Computed values

| Crystal | Space group | System | Functional | Remark | Result |
|---|---|---|---|---|---|
| NiIn | P6/mmm | lattice parameters set to CuIn values | HSEsol | - | DOS within ~0.2 eV of EF 0.356 states/eV per atom; spin polarization near the Fermi level 12.65 %; largest on-site spin moment 0.080 μB |
| ZrRuRhZn | Pmmm | - | HISS | - | DOS within ~0.2 eV of EF 0.324 states/eV per atom; Fermi-surface average of vF 6.247 10⁵ m/s |
| MnCoPtNi | Pmmm | - | optB86b-vdW | - | DOS within ~0.2 eV of EF 1.167 states/eV per atom; Fermi-surface average of vF 2.599 10⁵ m/s; spin polarization near the Fermi level 31.11 %; largest on-site spin moment 2.896 μB |
| Pb2Si3 | C2/m | lattice parameters set to Sn2Si3 values | DFT (LDA) | - | DOS within ~0.2 eV of EF 0.090 states/eV per atom |
| Ti4Zn | I4/mmm | +2.4% biaxial strain in the (100) plane | HSEsol | - | DOS within ~0.2 eV of EF 0.804 states/eV per atom; total energy per atom referenced to zero strain 15.21 meV/atom; direction-averaged in-plane stress σip (positive for tension) 5.921 GPa |
| antiperovskite Co3MgC | - | - | DFT (r2SCAN) | doubtful: the cell isn't fully relaxed | DOS within ~0.2 eV of EF 1.199 states/eV per atom; spin polarization near the Fermi level -74.54 %; largest on-site spin moment 1.358 μB |
| PtIn4 | Pm-3m | - | DFT (r2SCAN) | - | DOS within ~0.2 eV of EF 0.525 states/eV per atom; polarization-averaged intraband plasma energy 5.837 eV; orientationally averaged ρλ figure of merit 12.61 10⁻¹⁶ Ω m² |
| Ta4N3 | I4/mmm | under uniaxial strain of +2.4% in the [001] direction, other dimensions fixed | DFT-PBEsol | - | DOS within ~0.2 eV of EF 0.335 states/eV per atom; total energy per atom referenced to zero strain 13.12 meV/atom; uniaxial normal stress (compression negative) 14.40 GPa |
| SrGaP | P4/nmm | - | MS-B86bl | - | DOS within ~0.2 eV of EF 0.181 states/eV per atom |
| Cr3Si-type Mo3Sn | - | - | DFT-PBEsol | - | DOS within ~0.2 eV of EF 0.549 states/eV per atom |
| Ba2CuAgGe6 | Amm2 | - | DFT-PBEsol | - | DOS within ~0.2 eV of EF 0.230 states/eV per atom |
| Sn3Ge2 | Imm2 | - | r2SCAN+SOC | - | DOS within ~0.2 eV of EF 0.062 states/eV per atom |